[PBE] HfGe3Si2N8 in Pm: mean distance from Ge to its 4 nearest neighbours = 1.862 Å
[PBE] GeSi₃ in C2/m: mean distance from Ge to its 4 nearest neighbours = 2.434 Å
[PBE] Si₄Sn₃Ge in Pm: mean distance from Ge to its 4 nearest neighbours = 2.578 Å, mean distance from Sn to its 4 nearest neighbours = 2.654 Å
[PBE] Ge3CSi4O16 in C2: mean distance from Ge to its 4 nearest neighbours = 1.754 Å, mean distance from C to its 4 nearest neighbours = 1.394 Å
[PBE] Mg₂Zn₂SiGeO₈ in Imm2: mean distance from Ge to its 4 nearest neighbours = 1.796 Å
[PBE] SnGeSi₂O₈ in P1 (remark: doubtful): mean distance from Ge to its 4 nearest neighbours = 1.778 Å
[r2SCAN] Sn₃Si₃Ge₂ in Cm: mean distance from Ge to its 4 nearest neighbours = 2.518 Å, mean distance from Si to its 4 nearest neighbours = 2.535 Å
[PBEsol] SnSi₅Ge₃C₃ in Pm: mean distance from Ge to its 4 nearest neighbours = 2.401 Å, mean distance from C to its 4 nearest neighbours = 1.997 Å